Computed values

r2SCAN meta-GGA predicts that ZnBeB2O5 (P2_1/c) (temperature: 300) has a lattice thermal conductivity in its best direction at 300 K by the Boltzmann equation in r2SCAN of 8.21 W/(m K), a mean lattice thermal conductivity with one isotope of each element at 300 K by the Boltzmann equation in r2SCAN of 6.41 W/(m K), a share of the heat-carrying phonons' scattering that is by four-phonon collisions at 300 K by the Boltzmann equation in r2SCAN of 13 % and a free path beyond which half of the heat is carried at 300 K by the Boltzmann equation in r2SCAN of 20.3 nm.

r2SCAN meta-GGA gives Li5TiN3 (Imm2) (temperature: 300) a lattice thermal conductivity in its best direction at 300 K by the Boltzmann equation in r2SCAN of 9.28 W/(m K), a mean lattice thermal conductivity with one isotope of each element at 300 K by the Boltzmann equation in r2SCAN of 8.39 W/(m K), a share of the heat-carrying phonons' scattering that is by four-phonon collisions at 300 K by the Boltzmann equation in r2SCAN of 8 % and a free path beyond which half of the heat is carried at 300 K by the Boltzmann equation in r2SCAN of 27.1 nm.

r2SCAN meta-GGA predicts that In2Se3 (indium sesquiselenide) (Imm2) (temperature: 300) has a lattice thermal conductivity in its best direction at 300 K by the Boltzmann equation in r2SCAN of 4.03 W/(m K), a lattice thermal conductivity in its worst direction at 300 K by the Boltzmann equation in r2SCAN of 1.63 W/(m K), a ratio of the best direction's lattice thermal conductivity to the worst's at 300 K by the Boltzmann equation in r2SCAN of 2.48, a mean lattice thermal conductivity with one isotope of each element at 300 K by the Boltzmann equation in r2SCAN of 2.51 W/(m K), a mean width of the phonons, as a share of their frequency, at 300 K by the Boltzmann equation in r2SCAN of 2.1 % and a share of the lattice thermal conductivity that is tunnelling between modes at 300 K by the Boltzmann equation in r2SCAN of 2 %.

r2SCAN meta-GGA predicts that RhPS (R3) (temperature: 300) has a lattice thermal conductivity in its best direction at 300 K by the Boltzmann equation in r2SCAN of 39.81 W/(m K), a lattice thermal conductivity in its worst direction at 300 K by the Boltzmann equation in r2SCAN of 37.01 W/(m K), a ratio of the best direction's lattice thermal conductivity to the worst's at 300 K by the Boltzmann equation in r2SCAN of 1.08, a mean lattice thermal conductivity with one isotope of each element at 300 K by the Boltzmann equation in r2SCAN of 38.50 W/(m K), a mean width of the phonons, as a share of their frequency, at 300 K by the Boltzmann equation in r2SCAN of 0.2 % and a share of the lattice thermal conductivity that is tunnelling between modes at 300 K by the Boltzmann equation in r2SCAN of 0.0 %.

r2SCAN meta-GGA gives ZnTiN2 (zinc titanium nitride) (Pmc2_1) (temperature: 300) a lattice thermal conductivity in its best direction at 300 K by the Boltzmann equation in r2SCAN of 35.30 W/(m K), a lattice thermal conductivity in its worst direction at 300 K by the Boltzmann equation in r2SCAN of 25.62 W/(m K), a ratio of the best direction's lattice thermal conductivity to the worst's at 300 K by the Boltzmann equation in r2SCAN of 1.38, a mean lattice thermal conductivity with one isotope of each element at 300 K by the Boltzmann equation in r2SCAN of 31.12 W/(m K), a mean width of the phonons, as a share of their frequency, at 300 K by the Boltzmann equation in r2SCAN of 1.1 % and a free path beyond which half of the heat is carried at 300 K by the Boltzmann equation in r2SCAN of 160.7 nm.

r2SCAN meta-GGA gives scheelite-type lutetium lithium fluoride (temperature: 300) a lattice thermal conductivity in its best direction at 300 K by the Boltzmann equation in r2SCAN of 6.17 W/(m K), a mean lattice thermal conductivity with one isotope of each element at 300 K by the Boltzmann equation in r2SCAN of 5.33 W/(m K), a share of the heat-carrying phonons' scattering that is by four-phonon collisions at 300 K by the Boltzmann equation in r2SCAN of 6 % and a free path beyond which half of the heat is carried at 300 K by the Boltzmann equation in r2SCAN of 41.2 nm.

r2SCAN meta-GGA gives ScAlF6 (R-3) (temperature: 300) a lattice thermal conductivity in its best direction at 300 K by the Boltzmann equation in r2SCAN of 6.75 W/(m K), a lattice thermal conductivity in its worst direction at 300 K by the Boltzmann equation in r2SCAN of 5.12 W/(m K), a ratio of the best direction's lattice thermal conductivity to the worst's at 300 K by the Boltzmann equation in r2SCAN of 1.32, a mean lattice thermal conductivity with one isotope of each element at 300 K by the Boltzmann equation in r2SCAN of 5.66 W/(m K), a mean width of the phonons, as a share of their frequency, at 300 K by the Boltzmann equation in r2SCAN of 2.2 % and a free path beyond which half of the heat is carried at 300 K by the Boltzmann equation in r2SCAN of 6.0 nm.

r²SCAN+rVV10 predicts that vacancy-ordered double perovskite cesium hexaiodoplatinate(IV) (temperature: 300) has a lattice thermal conductivity in its best direction at 300 K by the Boltzmann equation in r2SCAN of 0.35 W/(m K), a lattice thermal conductivity in its worst direction at 300 K by the Boltzmann equation in r2SCAN of 0.35 W/(m K), a ratio of the best direction's lattice thermal conductivity to the worst's at 300 K by the Boltzmann equation in r2SCAN of 1.00, a mean lattice thermal conductivity with one isotope of each element at 300 K by the Boltzmann equation in r2SCAN of 0.35 W/(m K), a mean width of the phonons, as a share of their frequency, in r2SCAN with dispersion forces at 300 K of 5.8 % and a share of the lattice thermal conductivity that is tunnelling between modes in r2SCAN with dispersion forces at 300 K of 16 %.